First-principles data

Calculations on orthorhombic MgPtPdSi [Pmmm] with optB88-vdW yield a DOS near EF (about ±0.2 eV) of 0.422 states/eV per atom and an average vF of 6.712 10⁵ m/s.
Calculations on cubic ScNi5 [F-43m] (ε_biax = +1.6% in the (111) plane) with LDA yield a DOS near EF (about ±0.2 eV) of 1.395 states/eV per atom, an energy difference ΔE with respect to the unstrained lattice of 6.320 meV/atom and a half-trace of the in-plane stress tensor (compression negative) of 5.322 GPa.
With GGA-PBEsol, we obtain for monoclinic TaTiSi4 [C2/m] a DOS near EF (about ±0.2 eV) of 0.486 states/eV per atom, a direction-averaged Drude plasma frequency of 5.275 eV and a product of resistivity and electron mean free path, averaged over directions of 10.91 10⁻¹⁶ Ω m².
With AM05, we obtain for Ti2ZnN [P63/mmc] (+2.4% uniaxial strain along [1-100]) a DOS near EF (about ±0.2 eV) of 0.528 states/eV per atom, an energy difference ΔE with respect to the unstrained lattice of 5.748 meV/atom and a σ_uniaxial (tensile > 0) of 6.205 GPa.
Calculations on cubic ZrNi4Ga [F-43m] with BEEF-vdW yield a DOS near EF (about ±0.2 eV) of 0.861 states/eV per atom.
With HSE, we obtain for tetragonal La2Y2Sn2O [I4/mmm] a DOS near EF (about ±0.2 eV) of 0.852 states/eV per atom.
With OFR2, we obtain for Ca2ZnSn [P4/mmm] a DOS near EF (about ±0.2 eV) of 0.356 states/eV per atom and an average vF of 7.290 10⁵ m/s.
Calculations on CSiGe2 [Pmm2] with GAM yield a DOS near EF (about ±0.2 eV) of 0.227 states/eV per atom and an average vF of 8.900 10⁵ m/s.